1. InScAl₂N₄ (space group P3m1), biaxial ε∥ = +2%, (101̄0) plane: PBE electron effective mass m* 0.26 m_e
2. Al8P7As (space group R3m): PBE electron effective mass m* 0.33 m_e
3. Zn₂SSe (space group P3m1), biaxial ε∥ = -0.5%, (0001) plane: PBE+D3(BJ) electron effective mass m* 0.15 m_e
4. lutetium trifluoride (LuF₃) (space group P3̄c1), uniaxial strain ∥ [0001]: +1.2%: PBE+D3 electron effective mass m* 0.49 m_e